{"formula": "Sc2CoIr", "sg": "P4/mmm", "xc": "DFT-r2SCAN", "D(EF) [per eV per atom]": 0.24}
{"formula": "CoRh6Ir5", "sg": "Immm", "xc": "DFT-r2SCAN", "D(EF) [per eV per atom]": 1.06}
{"formula": "SrNiPdSb2", "sg": "P4/nmm", "xc": "DFT-r2SCAN", "D(EF) [per eV per atom]": 0.52}
{"formula": "RhCu8", "sg": "I4/mmm", "xc": "DFT-r2SCAN", "D(EF) [per eV per atom]": 0.39}
{"formula": "La2Pd4SnP3", "sg": "P-4m2", "xc": "DFT-r2SCAN", "D(EF) [per eV per atom]": 0.40}
{"formula": "Ca4Au2N", "sg": "I4/mmm", "xc": "DFT-r2SCAN", "D(EF) [per eV per atom]": 0.32}
{"formula": "Rh2TaIn", "sg": "I4/mmm", "xc": "DFT-r2SCAN", "D(EF) [per eV per atom]": 0.42}
{"formula": "YPdCu", "sg": "P-6m2", "xc": "DFT-r2SCAN", "D(EF) [per eV per atom]": 0.56}
{"formula": "RhZnIn", "sg": "Cmcm", "xc": "DFT-r2SCAN", "D(EF) [per eV per atom]": 0.45}
{"formula": "Sr2Ni4InGe3", "sg": "P-4m2", "xc": "DFT-r2SCAN", "D(EF) [per eV per atom]": 0.64}
{"formula": "Sr2Pd4AuAs3", "sg": "P-4m2", "xc": "DFT-r2SCAN", "D(EF) [per eV per atom]": 0.43}
{"formula": "Sm3GaC", "sg": "Pm-3m", "xc": "DFT-r2SCAN", "D(EF) [per eV per atom]": 0.25}
{"formula": "Ca2Au7Zn2", "sg": "C2/m", "xc": "DFT-r2SCAN", "D(EF) [per eV per atom]": 0.34}
{"formula": "Hf2IrPd", "sg": "Fm-3m", "xc": "DFT-r2SCAN", "D(EF) [per eV per atom]": 0.76}
{"formula": "LaAl", "sg": "Pbcm", "xc": "DFT-r2SCAN", "D(EF) [per eV per atom]": 0.30}
{"formula": "Ag4Cl3F2", "sg": "C2/c", "xc": "DFT-r2SCAN", "D(EF) [per eV per atom]": 0.25}